Calculated properties

According to ωB97M-V/SMD//B3LYP-D4 with no outer waters and a literature proton hydration energy, the aqueous equilibrium [TaO(C2H4NO2)(OH)3]⁻ + H2O ⇌ [TaO(C2H4NO2)(OH)4]²⁻ + H⁺ (ligand, in any protonation state: glycinate) (remark: this method missed its lab check; the method's mean absolute error on like measurements is 4.1 log units) has an acid dissociation constant (pKa) at 25 °C of 15.2 and a standard Gibbs free energy of reaction at 25 °C of 87.0 kJ/mol.

According to ωB97M-V/SMD//B3LYP-D4 with no outer waters and a literature proton hydration energy, [Sn(C6H5N3)(H2O)3]2+ = [Sn(C6H5N3)(OH)(H2O)2]+ + H+ (aqueous) (ligand, in any protonation state: benzotriazole) (remark: this method missed its lab check; the method's mean absolute error on like measurements is 4.1 log units) has an acid dissociation constant (pKa) at 25 °C of -0.1 and a standard Gibbs free energy of reaction at 25 °C of -0.8 kJ/mol.

At the ωB97M-V/C-PCM//B3LYP-D4 with no outer waters and a literature proton hydration energy level, the aqueous acid–base equilibrium [Cd(C2H6O7P2)(H2O)4] ⇌ H⁺ + [Cd(C2H5O7P2)(H2O)4]⁻ (ligand, in any protonation state: 1-hydroxyethane-1,1-diphosphonate) (remark: the same calculation in ωB97M-V/SMD missed its lab check) shows an acid dissociation constant (pKa) at 25 °C of 7.5.

At the PBE0-D3(BJ)/SMD//B3LYP-D4 with 12 explicit outer waters level, the reaction [Fe(C3H3O4)(H2O)5]⁺ ⇌ [Fe(C3H2O4)(H2O)4] + H2O + H⁺ in aqueous solution (ligand, in any protonation state: malonate) (remark: the same calculation in ωB97M-V/SMD missed its lab check; the method's mean absolute error on like measurements is 2.2 log units) shows an acid dissociation constant (pKa) at 25 °C of -0.4.

According to PBE0-D3(BJ)/SMD//B3LYP-D4 with no outer waters and a literature proton hydration energy, the reaction [Mn(C4H5O6)(H2O)4]⁺ ⇌ [Mn(C4H4O6)(H2O)3] + H2O + H⁺ in aqueous solution (ligand, in any protonation state: L-tartrate) (remark: the same calculation in ωB97M-V/SMD missed its lab check; the method's mean absolute error on like measurements is 4.1 log units) has an acid dissociation constant (pKa) at 25 °C of 1.3.

According to r2SCAN-D4/SMD//B3LYP-D4 with 12 explicit outer waters, the acid dissociation [Te(C4H3O6)(OH)4]⁻ ⇌ [Te(C4H2O6)(OH)4]²⁻ + H⁺ in aqueous solution (ligand, in any protonation state: L-tartrate) (remark: the same calculation in ωB97M-V/SMD missed its lab check; the method's mean absolute error on like measurements is 2.6 log units) has an acid dissociation constant (pKa) at 25 °C of 0.0.

According to PBE0-D3(BJ)/SMD//B3LYP-D4 with 12 explicit outer waters, the loss of H⁺ and H2O from [La(C2HO4)(H2O)7]²⁺ to give [La(C2O4)(H2O)6]⁺ in aqueous solution (ligand, in any protonation state: oxalate) (remark: the same calculation in ωB97M-V/SMD missed its lab check; the method's mean absolute error on like measurements is 2.2 log units) has an acid dissociation constant (pKa) at 25 °C of -2.3.

According to ωB97M-V/SMD//B3LYP-D4 with no outer waters and a literature proton hydration energy, [La(C2H3O2)(H2O)8]2+ = [La(C2H3O2)(OH)(H2O)7]+ + H+ (aqueous) (ligand, in any protonation state: acetate) (remark: this method missed its lab check; the method's mean absolute error on like measurements is 4.1 log units) has an acid dissociation constant (pKa) at 25 °C of 11.9 and a standard Gibbs free energy of reaction at 25 °C of 68.1 kJ/mol.

According to ωB97M-V/SMD//B3LYP-D4 with 12 explicit outer waters plus a DLPNO-CCSD(T) correction found without them, the reaction [Ru(C3H2O4)(H2O)4] + H2O ⇌ [Ru(C3H2O4)(OH)(H2O)4]⁻ + H⁺ in aqueous solution (ligand, in any protonation state: malonate) (remark: the same calculation in ωB97M-V/SMD missed its lab check; the method's mean absolute error on like measurements is 1.9 log units) has an acid dissociation constant (pKa) at 25 °C of 15.2.

According to r2SCAN-D4/SMD//B3LYP-D4 with no outer waters and a literature proton hydration energy, [Sc(H2PO4)(H2O)5]2+ = [Sc(HPO4)(H2O)5]+ + H+ (aqueous) (ligand, in any protonation state: phosphate) (remark: the same calculation in ωB97M-V/SMD missed its lab check; the method's mean absolute error on like measurements is 4.0 log units) has an acid dissociation constant (pKa) at 25 °C of 0.1.

According to ωB97M-V/SMD//B3LYP-D4 with no outer waters and a literature proton hydration energy, the loss of H⁺ and H2O from [Co(C3H3O4)(H2O)5]²⁺ to give [Co(C3H2O4)(H2O)4]⁺ in aqueous solution (ligand, in any protonation state: malonate) (remark: this method missed its lab check; the method's mean absolute error on like measurements is 4.1 log units) has an acid dissociation constant (pKa) at 25 °C of -7.8 and a standard Gibbs free energy of reaction at 25 °C of -44.7 kJ/mol.

According to ωB97M-V/SMD//B3LYP-D4 with no outer waters and a literature proton hydration energy, the aqueous equilibrium [MoOF(OH)2(H2O)2] ⇌ [MoOF(OH)3(H2O)]⁻ + H⁺ (remark: this method missed its lab check; the method's mean absolute error on like measurements is 4.1 log units) has an acid dissociation constant (pKa) at 25 °C of 2.1 and a standard Gibbs free energy of reaction at 25 °C of 12.1 kJ/mol.

According to PBE0-D3(BJ)/SMD//B3LYP-D4 with no outer waters and a literature proton hydration energy, the loss of H⁺ and H2O from [Y(NO3)(H2O)7]²⁺ to give [Y(NO3)(OH)(H2O)5]⁺ in aqueous solution (ligand, in any protonation state: nitrate) (remark: the same calculation in ωB97M-V/SMD missed its lab check; the method's mean absolute error on like measurements is 4.1 log units) has an acid dissociation constant (pKa) at 25 °C of 6.5.

At the ωB97M-V/C-PCM//B3LYP-D4 with no outer waters and a literature proton hydration energy level, the acid dissociation [Pb(C2HO4)(H2O)2]⁺ ⇌ [Pb(C2O4)(H2O)2] + H⁺ in water (ligand, in any protonation state: oxalate) (remark: the same calculation in ωB97M-V/SMD missed its lab check) shows an acid dissociation constant (pKa) at 25 °C of -4.0.

At the r2SCAN-D4/SMD//B3LYP-D4 with no outer waters and a literature proton hydration energy level, the ionization of neutral Ba(C3H2O4)(H2O)8 in water yielding the Ba(C3H2O4)(OH)(H2O)5⁻ anion, H⁺ and 2 H2O (ligand, in any protonation state: malonate) (remark: the same calculation in ωB97M-V/SMD missed its lab check; the method's mean absolute error on like measurements is 4.0 log units) shows an acid dissociation constant (pKa) at 25 °C of 17.3.

According to ωB97M-V/SMD//B3LYP-D4 with no outer waters and a literature proton hydration energy, the acid dissociation [Ta(HPO4)(OH)4(H2O)]⁻ ⇌ [TaO(HPO4)(OH)3(H2O)]²⁻ + H⁺ in aqueous solution (ligand, in any protonation state: phosphate) (remark: this method missed its lab check; the method's mean absolute error on like measurements is 4.1 log units) has an acid dissociation constant (pKa) at 25 °C of 5.2 and a standard Gibbs free energy of reaction at 25 °C of 29.5 kJ/mol.